crystal	symmetry	case	method	remark	result
amorphous 2:1:2 indium-gallium-zinc oxide	-	O atom (neighbours Ga at 1.84 Å (which has 4 O), Zn at 2.09 Å (4 O), In at 2.23 Å (6 O), In at 2.30 Å (6 O)), defect-free, quenched sample 4, 1 eV broadening, energy scale calibrated to ZnO's measured peak	r2SCAN with half a core hole	such values missed their lab check; a learned potential made the glass	onset of the O K-edge absorption (where the cross-section reaches 0.25 Mb) 531.86 eV; centroid of the O K-edge absorption (over 528 to 548 eV) 538.89 eV; peak energy of the O K-edge absorption (1st of 4 peaks) 534.4 eV; peak energy of the O K-edge absorption (2nd of 4 peaks) 537.7 eV; peak energy of the O K-edge absorption (3rd of 4 peaks) 541.1 eV; peak energy of the O K-edge absorption (4th of 4 peaks) 545.7 eV
clean Ru(0001)	-	RuO4 adsorbed on a full inhibitor layer of 3-hexyne (bound by hexyne → C6H9* + ½ H2; 3.2 per nm²), less one molecule per cell,, 1.57 nm² cell, gas at 10 Pa	transition-state theory on rev-vdW-DF2//r2SCAN+rVV10	not checked against measurements; with estimated vibrations	log10 of the equilibrium fractional coverage by the intact molecule, ignoring reactions (250 °C) 0.0
alpha-quartz silica	P3$_{2}$21, No. 154	N–P defect pair (N$_\text{O}$–P$_\text{Si}$), charge -1, spin 1/2, about C1 symmetry, nucleus: N with 1 P at 1.56 Å and 1 Si at 1.63 Å, part of the defect, 1.56 Å from the atom with the most spin	HSE06	this charge is never the stable one	isotropic ¹⁴N hyperfine coupling a 11.1 MHz; axial ¹⁴N hyperfine coupling b (A∥ = a + 2b) 2.64 MHz; quadrupole coupling eQVzz/h of ¹⁴N 2.27 MHz; field-gradient asymmetry η 0.24; net spin on the atom (in its Voronoi cell) 0.047 electrons; net s spin on the atom (in its PAW sphere) 0.004 electrons
hydrogen interstitial defect in amorphous In-Ga-Zn oxide of metal composition In:Ga:Zn = 3:2:1	-	charge -1, as a hydroxyl whose O is bonded to Ga at 1.92 Å, In at 2.26 Å, In at 2.54 Å, with the next O 1.47 Å from H	r2SCAN	a learned potential made the glass; this method's wavenumbers just missed their lab check	harmonic O-H stretch wavenumber 2524 cm-1; O-H bond length 1.028 Å; Bader charge of H 0.63 e
amorphous 1:3:2 indium-gallium-zinc oxide	-	O atom (bonded to 1 In and 2 Ga at 1.91 to 2.09 Å), defect-free, quenched sample 3	HSE06 on r2SCAN geometries	such values missed their lab check; a learned potential made the glass	quadrupole coupling C_Q of ¹⁷O 5.25 MHz
gas-phase dissociative electron attachment e⁻ + MoO2Cl2(NHMe2) → MoOCl2(NHMe2) + O⁻	-	-	r2SCAN-D4//ωB97X-D3(BJ)	not checked against measurements; a ground state's spin is unsure	thermochemical threshold energy at 0 K 4.48 eV
loss of F⁻ from BF(OH$_{2}$) on gas-phase electron attachment to leave neutral B(OH$_{2}$)	-	-	B2GP-PLYP-D3(BJ)//ωB97X-D3(BJ)	not checked against measurements; the neutral has a lower form	thermochemical threshold energy at 0 K 4.23 eV
amorphous InGaZnO$_{4}$	-	O atom (bonded to 2 Ga and 2 Zn; 3.74 Å from the defect) at an O vacancy holding one H (charge +1; as H on metal; the missing O was bonded to 1 In, 1 Ga and 1 Zn; nearest metals Ga at 2.0 Å, In at 2.3 Å, Zn at 2.5 Å, Ga at 2.8 Å and Ga at 3.2 Å)	HSE06 on r2SCAN geometries	such values missed their lab check; a learned potential made the glass	quadrupole coupling C_Q of ¹⁷O -3.23 MHz
aqueous conversion of [NbO(H3SiO4)(OH)3(H2O)]⁻ (distorted octahedral, singlet, ligand bound by 1 O, protonated at O ×3) to [NbO(H3SiO4)(OH)3]⁻ (trigonal bipyramidal, singlet, ligand bound by 1 O, protonated at O ×3)	-	balanced by liquid water; ligand, in any protonation state: silicate	r2SCAN-D4/SMD//B3LYP-D4 with no outer waters	not checked against measurements	standard Gibbs energy change at 25 °C -6.1 kJ/mol
HfO$_{2}$:La,F (antipolar Pbca, La = 6.25% of cations, F = 3.12% of anions)	-	stress-free, one quasi-random Hf30La2O62F2 cell	r2SCAN+rVV10	-	effective coordination number of F 2.6; mean bond length of F 2.212 Å
amorphous HfO$_{2}$ film surface with an areal OH density of 6.7/nm²	-	reaction OH* + BuPO3H2 → O2P(OH)Bu* + H2O (BuPO3H2 = butylphosphonic acid), 1.19 nm² cell	r2SCAN+rVV10	not checked against measurements; one patch of a glass that a learned potential made	reaction energy (from the separated reactants to the adsorbed products) -2.21 eV; reaction energy (from the separated reactants to the separated products) -1.65 eV; desorption energy of the gaseous product 0.55 eV
PSG with a 1:8 P:Si atomic ratio (modeled as Si$_{32}$P$_{4}$O$_{74}$)	-	reaction Si-O + HF → Si-F + H-O of one molecule with one Si-O bond, mean over 3 typical bonds	PBE0-D3(BJ) on r2SCAN+rVV10 geometries	the same calculation in r2SCAN+rVV10 missed its lab check on reaction energies; the glass is a bond-switching model	reaction energy (from the free gas and the empty glass, negative if favourable) 0.15 eV